Calculated properties

r2SCAN ΔSCF on r2SCAN+rVV10 geometries run on half-monolayer (2×1) phase of O in triply coordinated sites on Mo(110), C atom (bonded to 3 H and N; one of 8 alike) of intact adsorbed Sn(NMe2)4, adsorbate coverage of 0.89 per nm² (remark: not checked against measurements) finished: C 1s core-level shift in the initial-state approximation, referenced to C with 3 H and one N as bonded neighbors in gaseous Sn[N(CH3)2]4, with the pre-adsorption work function added = 1.13 eV
optB88-vdW//r2SCAN+rVV10 run on amorphous Al2O3 film surface with an areal OH density of 7.2/nm², reaction MoCl5 → MoCl4* + Cl* at a full inhibitor layer of benzotriazole (bound by benzotriazole + OH* → C6H4N3* + H2O; 3.6 per nm²), surface cell area 1.11 nm² (remark: not checked against measurements; a structure isn't fully relaxed; one patch of a glass that a learned potential made; the slab has a lower form; the top may be a constrained point on the way into the layer) finished: ETS relative to the separated reactants = 2.80 eV, increase in TS energy caused by the inhibitor, relative to the uninhibited surface, each at its best site = 4.38 eV
ωB97M-V//ωB97X-D3(BJ) run on gaseous Co(O2CH)2, name: bis(formato)cobalt finished: spin multiplicity of the ground state = 4
HSE06 run on interstitial oxygen in amorphous indium gallium oxide (In:Ga = 1:2), at a site where it rests at charge 0 as a peroxide ion, with O bonded to Ga at 1.82 Å, and O bonded to Ga at 1.81 Å, Ga at 2.22 Å, Fermi level at the conduction band minimum, against ½O2 (remark: a learned potential made the glass; not checked against measurements, and a related check on crystals missed; one site in one model; includes a lasting rearrangement of the glass) finished: ΔEf (charge -2) = -1.75 eV
rev-vdW-DF2//r2SCAN+rVV10 run on OCH3-functionalized α-cristobalite SiO2(101) (4.9 groups nm⁻²), reaction BuSH → SBu* + H* (by S-H scission, opening one of the surface's Si-O bonds; BuSH = butanethiol), surface cell area 1.63 nm² (remark: r2SCAN+rVV10 missed its lab check on barriers) finished: ΔE‡ (from the adsorbed state) = 1.86 eV, ETS relative to the separated reactants = 1.44 eV
r2SCAN run on GaN (wurtzite), Sr content 12.5% and Ti content 12.5% of cation sites, fully relaxed Ga36Sr6Ti6N48 supercell, one special quasi-random structure (remark: the same calculation in r2SCAN+rVV10 missed its lab check) finished: ion-clamped dielectric constant perpendicular to c = 6.08, ε∞ (E ∥ c) = 6.25
PBEsol ΔSCF on r2SCAN geometries run on sinoite (Si2N2O), P_Si–F_O center, charge -2, atom: Si with 1 F at 1.59 Å and 3 N at 1.71 to 1.72 Å, 1.6 Å from the defect (remark: such values missed their lab check; the frozen core may make Si's shifts 10 to 20% too large) finished: Si 2p core-level shift relative to the perfect crystal = -0.72 eV
RPBE ΔSCF on r2SCAN+rVV10 geometries run on Ir(111) with a quarter monolayer of O adsorbed at fcc hollows in a (2×2) pattern, surface Ir atom (bonded to 9 Ir, and to S of the adsorbate; 1.2 Å below the adsorbate-free surface's top heavy atom) beside intact adsorbed H2S, adsorbate coverage of 0.98 per nm² finished: Ir 4f7/2 XPS peak position on a Fermi-referenced binding-energy scale calibrated with one measured line = 60.52 eV, Ir 4f7/2 CLS relative to the substrate component = -0.29 eV
scalar-relativistic PBE0 run on isolated neutral Fe–Ba atom pair, lowest electronic state found, relative to the separated-atom limit (remark: not checked against measurements) finished: energy relative to the separated atoms at R = 0.3 Å = 8864.1 eV, energy relative to the separated atoms at R = 0.35 Å = 5966.2 eV, energy relative to the separated atoms at R = 0.4 Å = 4181.1 eV, energy relative to the separated atoms at R = 0.45 Å = 2973.5 eV, energy relative to the separated atoms at R = 0.5 Å = 2118.9 eV, energy relative to the separated atoms at R = 0.6 Å = 1142.9 eV
HSE06 run on V_Mo–V_S divacancy in free-standing monolayer 2H-MoS2 (remark: not checked against measurements) finished: energy of formation of the charge-neutral defect, using elemental bcc Mo and α-phase S as references = 8.79 eV, zero-charge formation energy in Mo-rich growth conditions = 7.33 eV, zero-charge formation energy in S-rich growth conditions = 5.87 eV
rev-vdW-DF2 run on the reaction CH* → C* + H* on Rh(111) precovered with 6.0 I per nm², 1.01 nm² cell finished: C-H bond length in the transition state (breaking bond) = 1.65 angstrom, magnitude of the TS imaginary frequency with the slab atoms held fixed = 806 cm-1, net QTAIM charge on the adsorbate in the transition state = -0.32 e, zero-point energy correction to the forward activation energy = -0.14 eV
PBEsol ΔSCF on r2SCAN geometries run on diamond cubic Si, N_Si–Al_Si center, charge 0, atom: Al with 1 N at 2.12 Å and 3 Si at 2.47 Å, part of the defect (remark: such values missed their lab check, which had only other elements; one k-point can split like atoms by about 0.3 eV) finished: Al 2p core-level binding energy shift relative to substitutional Al on the Si site in charge state -1 = 1.46 eV
ωB97M-V//ωB97X-D3(BJ) run on dissociative electron capture by gaseous TaOF2 to give TaF2 + O⁻ (remark: not checked against measurements; a ground state's spin is unsure) finished: 0 K thermochemical threshold energy = 6.47 eV
HSE06 ΔSCF on r2SCAN geometries run on amorphous form of InGaZnO4, Zn atom (neighbours O at 1.97, 2.00 and 2.01 Å; H at 1.72 Å; nearest metal Zn at 2.77 Å; 1.72 Å from the defect) at interstitial H (charge -1; as H on metal; nearest metals Zn at 1.7 Å, Zn at 1.8 Å, Ga at 3.0 Å, Ga at 3.0 Å and Zn at 3.2 Å) (remark: not checked against measurements; a learned potential made the glass; usually not the lowest form at this charge; without the cell's charged background, about 0.2 eV higher per unit of positive charge) finished: EB(Zn 2p) − ⟨EB(Zn 2p, defect-free film)⟩ = -0.04 eV
HSE06 run on near-interfacial O vacancy with incorporated hydrogen and fluorine in the all-amorphous SiO2/InGaZnO4 heterostructure (model no. 2), 0.4 Å deep in a-SiO2, measured from interface 1 (remark: one site in one model) finished: total spin moment in charge state 0 = 0.00 μ_B
PBEsol run on C54 TiSi2 (Fddd, orthorhombic), C_i migration, path: the lowest for long-range travel along one line (remark: not checked against measurements) finished: migration barrier Em = 1.02 eV
PBEsol on r2SCAN+rVV10 geometries run on substrate-free Hf0.5Zr0.5O2 film 6 cation layers thick, cut parallel to the (101) plane of the tetragonal P42/nmc crystal, indexed on a 3.6 × 3.6 × 5.2 Å cell, Hf and Zr in alternate planes, bare, doped with 1 La for Hf and 1 interstitial H per 45 Å² cell, dopants in the outermost cation layer (remark: the same calculation in r2SCAN+rVV10 missed its lab check; the doped film is only metastable with the dopants in the middle) finished: E_seg(La) relative to mid-slab sites (negative if the segregated site is preferred) = -2.460 eV per La
r2SCAN + T-matrix and Boltzmann transport run on 4H-SiC (P63mc), Cu on C's site, 4H polytype, quasi-cubic (k) C site, charge +3, Cu relaxed off the site, no free-carrier scattering, averaged over directions (remark: this method missed its lab check on dopants that give free carriers; the defect's scattering is probably a little low; may not be converged in the phonon mesh) finished: critical defect concentration for a 10% drop in κL at 300 K = 1.9e+18 cm^-3, critical defect concentration for a 50% drop in κL at 300 K = 3.9e+19 cm^-3
rev-vdW-DF2 run on HBr adsorbed on bare cubic TaN(100), distorted, coverage 0.65 per nm², reacted: split into Br (on Ta) and H (on Ta), 1 Br-H bond opened (remark: the same calculation in r2SCAN+rVV10 missed its lab check; the thin slab distorts; the surface is metastable, as it has a lower form) finished: E_ads for reactive adsorption from the gas phase (negative if exothermic) = -2.61 eV
HSE06 on r2SCAN geometries run on amorphous phase of In-Ga-Zn-O with 2:3:1 cation stoichiometry, O atom (bonded to 1 In, 1 Ga and 1 Zn; 3.77 Å from the defect) at an O vacancy (charge 0; the missing O was bonded to 2 In and 1 Ga; nearest metals In at 2.2 Å, In at 2.3 Å, Ga at 2.9 Å, In at 3.0 Å and Zn at 3.4 Å) (remark: such values missed their lab check; a learned potential made the glass; it may ionize in a larger cell) finished: C_Q(¹⁷O) = 6.37 MHz
HSE06-D3(BJ)//r2SCAN+rVV10 run on HfF4 in amorphous form, reaction Hf* + PMe3(g) → Hf(PMe3)* at a top Hf atom (originally bonded to 6 F), 1.39 nm² supercell (remark: not checked against measurements; one site of one small amorphous model) finished: ligand uptake energy (negative = exothermic) = -1.64 eV
r2SCAN run on amorphous phase of In-Ga-Zn-O with 2:1:1 cation stoichiometry, O atom (neighbours Ga at 1.89 Å (which has 3 O), Zn at 1.98 Å (4 O), In at 2.09 Å (5 O); 2.6 Å from the defect) at an O vacancy (charge 0; the missing O was bonded to 2 In and 1 Ga; nearest metals Ga at 1.6 Å, In at 1.7 Å, In at 2.2 Å, Zn at 3.8 Å and In at 3.9 Å) (remark: not checked against measurements; a learned potential made the glass; with the core hole its sign may differ) finished: ΔEB(O 1s, initial state) with respect to the pristine-film O average = 0.28 eV, initial-state O 1s core-level binding energy shift relative to the same atom in the defect-free structure = 0.41 eV
DD-PBE0 on HSE06 geometries run on HfZrO4 (Pc), La on Hf's site, polar orthorhombic phase, Hf and Zr in alternate (001) planes, charge +2, spin 3/2, about C1 symmetry, nucleus: Hf with 7 O at 2.01 to 2.20 Å, 2.19 Å from the atom with the most spin (remark: a lower, rearranged state exists; the defect's images may have set the spin's place; the isotropic part lacks core polarization) finished: Hf-177 isotropic HFCC = -10.1 MHz, ¹⁷⁷Hf anisotropic hyperfine parameter b (A∥ = a + 2b) = -0.23 MHz
ωB97X-D3(BJ) run on gaseous Hf(tBu)Cl3⁺, doublet, cation of: (tert-butyl)trichlorohafnium finished: maximum Cl–Hf–Cl valence angle = 112 deg